Simulation summary

Within PBEsol+D3(BJ), orthorhombic Ga2S2Se(100) (space group Imm2, #44) (7.5 Å film) (remark: doubtful: it includes the strain energy of another functional's geometry) is found to have a surface energy of 0.6 J/m².
Within MACE-MPA-0 (machine-learned potential), orthorhombic FeNiB2(010) (space group Pmc21, #26) (3.9 Å film) is found to have a surface energy of 2.2 J/m².